Calculations on BaCa(BO3)F in Cm, No. 8 with r2SCAN yield an incompressibility of 78 GPa. Calculations on Pd2Au3Al2 in C2/m, No. 12 with r2SCAN yield an incompressibility of 153 GPa.